When K2Na2ThS4 (C2/m) is calculated with SevenNet-l3i5 (machine-learned potential), the bulk elastic modulus is 23 GPa.
We ran PET-OMat-S (machine-learned potential) on Ir₂Ni₂GeSi (P4mm) and found that its bulk elastic modulus is 215 GPa.
When ordered Mg₀.₇₅Hg₀.₂₅S (P-43m) is calculated with PET-MAD-S 1.6 (machine-learned potential), the bulk elastic modulus is 57 GPa.
We ran PBEsol on LaIr2B2N (I4/mmm) and found that its bulk elastic modulus is 246 GPa.
When KSr2Ca3 (P4/mmm) is calculated with PBEsol, the bulk elastic modulus is 12 GPa.
When Zr₂SiGeO₈ (I-4) is calculated with PBEsol, the bulk elastic modulus is 233 GPa.
When Rb₂MgSiS₄ (I-42m) is calculated with PBEsol, the bulk elastic modulus is 27 GPa.
We ran PBEsol on Al₄P₂AsSb (Pmm2) and found that its bulk elastic modulus is 73 GPa.
We ran PBEsol on Hf5Co (P4/mmm) and found that its bulk elastic modulus is 125 GPa.
We ran PBEsol on Fe6CoNi2Pd3 (C2/m) and found that its bulk elastic modulus is 207 GPa.
When RbYSnBr₆ (P312) is calculated with PBEsol, the bulk elastic modulus is 11 GPa.
We ran PET-MAD-S 1.6 (machine-learned potential) on Ga3Al3P4Bi2 (Pmm2) and found that its bulk elastic modulus is 65 GPa.
We ran HSE06 on LuRuSn (P4/nmm) and found that its bulk elastic modulus is 95 GPa.
We ran vdW-DF3-opt2 on ordered MgTe₀.₂₅S₀.₇₅ (P-43m) and found that its bulk elastic modulus is 50 GPa.
When InB₂AlN₄ (I-4) is calculated with PBEsol, the bulk elastic modulus is 248 GPa.
We ran PET-OMat-S (machine-learned potential) on ordered Pt₅In₀.₅Ga₀.₅ (C2/m) and found that its bulk elastic modulus is 214 GPa.
We ran PET-MAD-S 1.6+D3(BJ) (machine-learned potential) on LaHF₂ (R3m) (remark: doubtful: it relaxed to a cell whose proportions differ from the given one's by over 8%) and found that its bulk elastic modulus is 58 GPa.
We ran PET-MAD-S 1.6+D3(BJ) (machine-learned potential) on Cu₂TeCl₆ (R-3) and found that its bulk elastic modulus is 18 GPa.
When BaCaFe (P21/m) is calculated with PET-OMat-S (machine-learned potential), the bulk elastic modulus is 13 GPa.
We ran PET-OMat-S+D3(BJ) (machine-learned potential) on CsRbK₂Br₄ (P2/m) and found that its bulk elastic modulus is 14 GPa.
When Pt₃Ag₅ (R-3m) is calculated with EAM (force field), the bulk elastic modulus is 172 GPa.
When PbZn₄Te₅ (Imm2) is calculated with PET-OMAD-S (machine-learned potential), the bulk elastic modulus is 40 GPa.
We ran PET-OMAD-S (machine-learned potential) on TiNb₅In₂ (I4/mmm) and found that its bulk elastic modulus is 134 GPa.
We ran HSE06 on ZrPdAg (P4/nmm) and found that its bulk elastic modulus is 115 GPa.
When ordered YSi₀.₇₅Ge₁.₂₅ (C2) is calculated with HSE06, the bulk elastic modulus is 80 GPa.
When Sr₂CaTe₃ (P-3m1) is calculated with PBEsol, the bulk elastic modulus is 37 GPa.
We ran PBEsol on Cd3Hg3Se5Te (P3m1) and found that its bulk elastic modulus is 50 GPa.
When Li₂SiS₃ (Cc) is calculated with HSE06, the bulk elastic modulus is 37 GPa.
When Na₂LiAs (P6₃/mmc) is calculated with PBEsol, the bulk elastic modulus is 27 GPa.
When BaSrAg₄S₄ (C2/m) is calculated with PET-OMAD-S (machine-learned potential), the bulk elastic modulus is 59 GPa.
When ordered InP₀.₈As₀.₂ (I-4) is calculated with GFN1-xTB (tight binding), the bulk elastic modulus is 65 GPa.
We ran PBEsol on PbCrF₆ (R-3m) and found that its bulk elastic modulus is 67 GPa.